- In2Ga2Al3P7 [I-4m2], -2% uniaxial strain along [001]: PBEsol mean electron effective mass 0.33 m_e
- mercury cadmium zinc sulfide (HgCd2Zn2S5) [R3m, no. 160], +1% biaxial strain parallel to (0001): PBE mean electron effective mass 0.10 m_e
- barium strontium zirconium oxide (BaSrZr2O6) [P4/mmm, no. 123]: r2SCAN mean electron effective mass 0.51 m_e
- Mo4S6SeTe [Pm, no. 6]: PBE+D3(BJ) mean electron effective mass 0.72 m_e
- Mg3PAs [Pmm2]: PBE (remark: doubtful) mean electron effective mass 0.19 m_e
- cadmium zinc selenide (Cd7ZnSe8) [P3m1, no. 156], applied [11-20]–[0001] shear of +2.4%: PBEsol mean electron effective mass 0.06 m_e
- indium molybdenum oxide (In6MoO12) [R-3, no. 148]: PBE mean electron effective mass 0.26 m_e
- Sn3Si7 [Imm2]: PBE (remark: doubtful) mean electron effective mass 0.27 m_e
- cadmium magnesium oxide (CdMg4O5) [I-4m2, no. 119], -1.6% biaxial strain parallel to (001): LDA mean electron effective mass 0.34 m_e
- lithium indium bromide (LiInBr4) [Cmmm, no. 65]: PBE+D3(BJ) mean electron effective mass 0.29 m_e
- Mo4SSe5Te2 [P3m1, no. 156], P3m1 site ordering, fraction of unlike pairs = 12%: PBEsol (remark: doubtful: the gap is so narrow that the bands may be inverted) mean electron effective mass 0.61 m_e
- MgZnRh4O8 [F-43m]: PBEsol+U mean electron effective mass 0.56 m_e
- barium strontium niobium oxide (Ba3SrNb2O9) [P63/mmc, no. 194], at a pressure of 6 GPa: PBE (remark: doubtful) mean electron effective mass 1.37 m_e
- BiSb3Se2Te4, 2D slab: PBE mean electron effective mass 0.10 m_e
- InAlN2 [R3m], +0.8% uniaxial strain along [0001]: revTPSS (remark: doubtful: the gap is so narrow that the bands may be inverted) mean electron effective mass 0.08 m_e
- rock-salt BaS [Fm-3m]: r2SCAN mean electron effective mass 0.43 m_e
- indium aluminum antimonide (InAl4Sb5) [R3m, no. 160], at a pressure of 1 GPa: PBEsol (remark: doubtful: two programs disagree under PBEsol) mean electron effective mass 0.31 m_e
- Ga2AlPAs2 [Cm]: MS2 (remark: doubtful) mean electron effective mass 0.36 m_e
- S5Se3Sn4 [P3m1, no. 156], (0001) in-plane biaxial strain of -1.5%, no out-of-plane cell relaxation: PBE+D3(BJ) (remark: doubtful: the gap is so narrow that the bands may be inverted) mean electron effective mass 0.31 m_e
- GeSiO4 [P63]: PBE mean electron effective mass 0.55 m_e
- Mo2SSe7W2 [P3m1, no. 156], (0001) in-plane biaxial strain of -1.5%, no out-of-plane cell relaxation: GFN1-xTB (tight binding) mean electron effective mass 0.88 m_e
- Ge4SSe3 [Cc, no. 9]: rev-vdW-DF2 mean electron effective mass 0.25 m_e
- double perovskite AlH6LiNa2, +2% axial strain in the [110] direction: PBEsol (remark: doubtful) mean electron effective mass 0.53 m_e
- SiGe3C4 [P-43m], +2% uniaxial strain along [001]: AM05 mean electron effective mass 0.39 m_e
- MoSe3TeW [P1, no. 1], +2% axial strain in the [001] direction: rVV10 (remark: doubtful: it relaxed to a cell whose proportions differ from the given one's by over 8%) mean electron effective mass 0.68 m_e
- 1T-hafnium disulfide [P-3m1, no. 164], applied [1-100]–[0001] shear of +1.12%: LAK (remark: doubtful) mean electron effective mass 0.61 m_e
- Cd2S2SeZn [P3m1, no. 156], +2.25% biaxial strain parallel to (0001): GLLB-SC mean electron effective mass 0.16 m_e
- MoSeTe, 2D slab, -0.75% in-plane uniaxial strain perpendicular to the shortest lattice vector: PBE mean electron effective mass 0.63 m_e
- scandium indium aluminum nitride (Sc2InAl2N5) [R-3m, no. 166], applied [11-20]–[1-100] shear of +4.5%: PBE (remark: doubtful) mean electron effective mass 0.39 m_e
- Br3Cl3Cs2Pb2 [Pmmm, no. 47], +1.6% axial strain in the [010] direction: LDA mean electron effective mass 0.20 m_e
- Ba2PbGeF12 [C2/m], -4.5% uniaxial strain along [010], other dimensions held: PBEsol mean electron effective mass 1.20 m_e
- Li2AgCl3 [Immm], +0.8% biaxial strain in the (100) plane: PBEsol mean electron effective mass 0.42 m_e